| compound | case | theory | mean in-plane stiffness (2D Young's modulus) [N/m] |
|---|---|---|---|
| GeBi2Se2Te2 | two-dimensional structure | PET-OMAD-S (machine-learned potential) | 57.00 |
| zinc chloride (ZnCl2) | two-dimensional structure | PET-OMat-S (machine-learned potential) | 29.56 |
| PtSe2 | sheet | PW91 | 66.35 |
| platinum disulfide (PtS2) | two-dimensional structure | optB88-vdW | 81.21 |
| GaTe | sheet | DFT-PBE | 54.25 |
| tungsten dioxide (WO2) | two-dimensional structure | DFT (LDA) | 255.7 |
| boron nitride (BN) | two-dimensional structure | SevenNet-0 (machine-learned potential) | 198.2 |
| GeSb2S4 | two-dimensional structure | DFT-PBEsol | 93.37 |
| SnS2 | sheet | SevenNet-l3i5 (machine-learned potential) | 55.41 |
| ordered MoSe1.5S0.5 | two-dimensional structure | GFN1-xTB (tight binding) | 75.33 |
| ordered GaSe0.5S0.5 | two-dimensional structure | MACE-MPA-0 (machine-learned potential) | 66.88 |
| germanium monoxide (GeO) | two-dimensional structure | DFT-PBEsol | 28.94 |